Computed values

Cs2LaPuS4 [P2/m, monoclinic]
functional: r²SCAN+rVV10
shortest Pu–S bond length: 2.83 Å
shortest La–S bond length: 2.90 Å
shortest Cs–S bond length: 3.48 Å

C8H16BrCoN4O5 [P21/m, monoclinic]
functional: r²SCAN+rVV10
shortest H–O bond length: 1.00 Å
shortest H–C bond length: 1.09 Å
shortest N–C bond length: 1.29 Å
shortest N–O bond length: 1.32 Å
shortest N–Co bond length: 1.88 Å
shortest Co–Br bond length: 2.38 Å

Mn2PtAl [I-4m2, tetragonal]
functional: r2SCAN meta-GGA
shortest Mn–Al bond length: 2.70 Å
first-neighbor distance r(Mn–Mn): 2.70 Å
shortest Mn–Pt bond length: 2.70 Å

IrIn5 [I4/mcm, tetragonal]
functional: r2SCAN meta-GGA
shortest Ir–In bond length: 2.66 Å

BiAlGeO5 [C2/c, monoclinic]
functional: r2SCAN meta-GGA
shortest Ge–O bond length: 1.74 Å
shortest Al–O bond length: 1.84 Å
shortest Bi–O bond length: 2.14 Å

KBeCrO3 [P21/m]
functional: r²SCAN+U
shortest Be–O bond length: 1.57 Å
shortest Cr–O bond length: 1.95 Å
shortest K–O bond length: 2.66 Å

ordered Ta0.5Nb2.5W [I4/mmm, tetragonal]
functional: r2SCAN meta-GGA
shortest Nb–W bond length: 2.79 Å
first-neighbor distance r(Nb–Nb): 2.86 Å
shortest Ta–Nb bond length: 2.86 Å

KGdMgTe3 [Cmcm, orthorhombic]
functional: r²SCAN+rVV10
shortest Mg–Te bond length: 2.75 Å
shortest Gd–Te bond length: 3.12 Å
shortest K–Te bond length: 3.54 Å

SrRh2SnAs [P4/nmm, tetragonal]
functional: r2SCAN meta-GGA
shortest Rh–As bond length: 2.45 Å
shortest Rh–Sn bond length: 2.69 Å
shortest Sr–Rh bond length: 3.29 Å

K2AgAsI6 [R3, rhombohedral]
functional: r²SCAN+rVV10
shortest Ag–I bond length: 2.75 Å
shortest As–I bond length: 2.76 Å
shortest K–I bond length: 3.46 Å

ordered Ba0.5Sr0.5Fe2O4 [P-31m, trigonal]
functional: r²SCAN+U
shortest Fe–O bond length: 1.85 Å
shortest Sr–O bond length: 2.51 Å
shortest Ba–O bond length: 2.99 Å

V3Ru3Pt2 [Pmmm, orthorhombic]
functional: r2SCAN meta-GGA
shortest V–Ru bond length: 2.60 Å
shortest V–Pt bond length: 2.68 Å

Sr3SnSe4 [P4/mmm, tetragonal]
functional: r²SCAN+rVV10
shortest Sn–Se bond length: 3.06 Å
shortest Sr–Se bond length: 3.06 Å

Rb2MgGeCl6 [Fm-3m, cubic]
functional: r²SCAN+rVV10
shortest Mg–Cl bond length: 2.48 Å
shortest Ge–Cl bond length: 2.62 Å
shortest Rb–Cl bond length: 3.60 Å

SnH3SBr3 [Pmc21, orthorhombic]
functional: r²SCAN+rVV10
shortest H–S bond length: 1.37 Å
shortest H–Br bond length: 2.21 Å
shortest Sn–Br bond length: 2.76 Å

Cs2CeAcSe4 [P2/m, monoclinic]
functional: r²SCAN+rVV10
shortest Ce–Se bond length: 3.02 Å
shortest Ac–Se bond length: 3.11 Å
shortest Cs–Se bond length: 3.60 Å